DFT results

Task: estimate the rev-vdW-DF2 result for hydrogen abstraction from HCOOH* by acac*, yielding HCOO* and Hacac*, on Ru(10-11) (Hacac: acetylacetone (enol), acac: acetylacetonate) (remark: this method missed its lab check).
Answer: barrier height from the separately adsorbed reactants 0.43 eV

Q: What does RPBE//rev-vdW-DF2 give for CH<sub>3</sub>CO* + O* → CH<sub>2</sub>CO* + OH* on Mo(110)?
A: The barrier height from the separately adsorbed reactants is 1.52 eV.